rev-vdW-DF2 run on reaction Mo(EtCp)* + H* → Mo* + EtCpH* on Mo(110), EtCpH: 1-ethylcyclopentadiene (remark: this method missed its lab check; the saddle is only one stage's, and another may be higher; DFT didn't follow the whole path) finished: ETS − EIS, with the reactants adsorbed separately as the initial state = 1.87 eV
optB88-vdW//rev-vdW-DF2 run on reaction N₂H₄* + O* → NH₂NH* + OH* on Ru(0001) precovered with 11.8 O per nm², 1.02 nm² surface supercell (remark: the same calculation in rev-vdW-DF2 missed its lab check on clean surfaces' barriers; the barrier may be too low, as DFT didn't follow the whole path) finished: ETS − EIS, with the reactants adsorbed separately as the initial state = 0.89 eV, reverse reaction barrier with respect to separately adsorbed products = 1.16 eV, transition-state destabilisation relative to the clean surface, both energies referenced to the gas (positive = less stable) = 1.73 eV